Q: What does DFT (r2SCAN) give for Gd4BaSi3O13 (space group P6_3, hexagonal) (remark: the magnetic order is undecided)?
A: The highest magnetic moment on any atom is 6.87 μB, the μ_0M_s is 0.00 T and the energy advantage of parallel spin alignment over the best alternative arrangement is 0.0 meV per magnetic atom.

Q: What does DFT (r2SCAN) give for the GaNiCoFe(210) surface (space group F-43m, cubic)?
A: The electron work function is 4.44 eV.

Task: estimate the DFT (r2SCAN) result for Ba5Sb2O2 (space group Amm2, orthorhombic).
Answer: G 18 GPa and elastic modulus 46 GPa

Task: estimate the DFT (r2SCAN) result for monocalcium aluminate (space group P2_1/m, monoclinic).
Answer: incompressibility 156 GPa

Q: What does DFT (r2SCAN) give for the Ir2Mg2Sc(001) surface (space group I4/mmm, tetragonal)?
A: The ΔE_CO* (r2SCAN) is -0.77 eV.

Task: estimate the DFT (r2SCAN) result for Al8Lu3Tm (space group R3m, rhombohedral).
Answer: incompressibility 91 GPa

Q: What does DFT (r2SCAN) give for the (111) surface of IrZn2Al4 (space group Cmcm) (slab: large)?
A: The Cl adsorption energy (r2SCAN) is -1.71 eV, the ΔE_OH* (r2SCAN) is -1.81 eV and the ΔE(Cl*) − ΔE(OH*) computed with r2SCAN is 0.10 eV.

Q: What does r2SCAN+U+rVV10 give for Ni6Mo2Sb2O17 (space group R32)?
A: The formation energy from the elements is -1.50 eV/atom.

Task: estimate the hybrid DFT (HSE06) result for Ag3AsSe4 (space group I-42m, tetragonal).
Answer: calculated E_gap 0.62 eV

Task: estimate the DFT (r2SCAN) result for Ti2PSe2 (space group P6_3/mmc, hexagonal).
Answer: volume per atom 19.9 Å³/atom

Q: What does DFT (r2SCAN) give for Mg2AsN3 (space group Cmc2_1, orthorhombic)?
A: The magnetic moment is 0.00 Bohr magnetons per atom.

Task: estimate the DFT (r2SCAN) result for AlRu2FeSc2 (space group Cmcm, orthorhombic).
Answer: incompressibility 146 GPa

Task: estimate the DFT (r2SCAN) result for TlMgF3 (space group Fd-3m).
Answer: density 6.32 g/cm^3, E_hull (compound itself excluded from the hull) 43 meV per atom and energy of cohesion 4.31 eV/atom

Task: estimate the r2SCAN+rVV10 result for Zn11PbTe8Se4 (space group P1, triclinic).
Answer: G 19 GPa and elastic modulus 51 GPa

Q: What does r2SCAN+rVV10 give for the CaTl2S4(0001) surface (space group R-3m, rhombohedral)?
A: The surface formation energy is 0.14 J/m^2.

Q: What does SCAN give for helium at an interstitial site in ZnMgO2 (space group Cmmm, orthorhombic)?
A: The total magnetic moment of the cell with one extra He atom relative to the pristine cell is 0.00 μB.